Calculated properties

1. adsorbate-free Mo(110) paired with beta-Si3N4(0001) having 6.0 OH and 6.0 NH per square nanometre, initial uptake of MoCl5 after the inhibitor 3-hexyne (100 Pa; a layer with a one-molecule gap in each cell wherever it stays), precursor at 10 Pa: transition-state theory on optB88-vdW//r²SCAN+rVV10 (no better than guessing on published processes) (remark: r2SCAN+rVV10 missed its lab check on sticking probabilities; first steps on ideal surfaces, not a film's selectivity; the limits are for a further step that takes 1 s or no time; the slab has a lower form; this approach missed its lab check on selectivity; uptake on Mo(110) may be too high; uptake on hydroxylated Si3N4 may be too high) log₁₀ of uptake rate on Mo(110) over hydroxylated Si3N4 (lower limit, 250 °C) 0.0, upper limit of log10(uptake rate on Mo(110) / uptake rate on hydroxylated Si3N4) at 250 °C 4.1